Calculated properties

Pd3Fe2Mn2 in Imm2, #44; DFT-PBEsol (remark: doubtful); mean atomic volume 12.7 A^3/atom
BaMg2S3 in Immm, neutral S-on-Mg antisite, 30-atom cell, from the pure elements; DFT-r2SCAN; formation energy 4.77 eV